{"compound": "Ge diffusion along the Σ5(210)[001] STGB in fcc Cu", "method": "r²SCAN", "remark": "this method missed its lab check", "activation energy for migration of the Ge–vacancy pair on Cu sites along [001] [eV]": 0.63, "activation energy for migration of the Ge–vacancy pair on Cu sites along [1-20] [eV]": 0.63, "migration energy of the Ge interstitial or interstitialcy along [001] [eV]": 0.69, "migration energy of the Ge interstitial or interstitialcy along [1-20] [eV]": 1.00}